DFT results

formula & symmetry & case & theory & remark & κ_lat perpendicular to c at room temperature [W/(m·K)] & κ_ph(300 K) along c [W/(m·K)] \\
\hline
4H-SiC & P63mc & Fe_C, 4H structure, C(k) site, charge state 0, Fe off-site as in an interstitial–vacancy complex, 1E20 defects/cc & r2SCAN + T-matrix and Boltzmann transport & this method missed its lab check & 156 & 143 \\